DFT results

DFT (LDA) predicts that HfO2:Al,F (P21/c monoclinic) with 12.5% cation-site Al and 6.25% anion-site F (stress-free, one quasi-random Hf28Al4O60F4 cell) (remark: not checked against measurements) has a mean optical dielectric constant of 4.67. DFT-r2SCAN gives Y,Ga-codoped t-Hf0.5Zr0.5O2 (P42/nmc) with 6.25% Y and 6.25% Ga on the cation sublattice and 3.12% of O sites vacant for charge compensation (stress-free, one quasi-random Hf14Zr14Y2Ga2O62 cell) (remark: not checked against measurements; the tetragonal cell is distorted, and is tetragonal only on average; the cell is held, and may deform if free) a mean optical dielectric constant of 4.76. DFT-r2SCAN predicts that gadolinium-doped tetragonal Hf0.5Zr0.5O2 (space group P42/nmc) with Gd on 12.5% of its cation sites and compensating vacancies on 3.12% of its O sites (clamped to the polar phase's (001) plane at -2% biaxial strain, in its own lowest orientation, one quasi-random Hf14Zr14Gd4O62 cell) (remark: not checked against measurements; the tetragonal cell is distorted, and is tetragonal only on average; nearer to cubic than to tetragonal) has a mean optical dielectric constant of 4.79. r²SCAN+rVV10 predicts that tetragonal (P42/nmc) Hf0.5Zr0.5O2 with Sr on 6.25% of the cation sites and compensating vacancies on 3.12% of the O sites (stress-free, one quasi-random Hf15Zr15Sr2O62 cell) (remark: not checked against measurements; the tetragonal cell is distorted, and is tetragonal only on average) has a mean optical dielectric constant of 4.80. r²SCAN+rVV10 predicts that P21/c Hf0.5Zr0.5O2 with N substituting on 6.25% of anion sites, charge-balanced by O vacancies at 3.12% site concentration (stress-free, one quasi-random Hf16Zr16O58N4 cell) (remark: not checked against measurements) has a mean optical dielectric constant of 4.86. DFT-r2SCAN gives P21/c ZrO2 with 18.8% of the cations replaced by Sc, charge-balanced by O vacancies at 4.69% site concentration (stress-free, one quasi-random Zr26Sc6O61 cell) (remark: not checked against measurements) a mean optical dielectric constant of 4.67. DFT-PBEsol predicts that monoclinic ZrO2, space group P21/c, with La on 12.5% and Nb on 12.5% of cation sites (stress-free, one quasi-random Zr24La4Nb4O64 cell) (remark: not checked against measurements) has a mean optical dielectric constant of 5.49. r²SCAN+rVV10 predicts that Y/Nb co-doped tetragonal HfO2 (P42/nmc) with 12.5% Y and 12.5% Nb on the cation sites (stress-free, one quasi-random Hf24Y4Nb4O64 cell) (remark: not checked against measurements; the tetragonal cell is distorted, and is tetragonal only on average) has a mean optical dielectric constant of 4.83.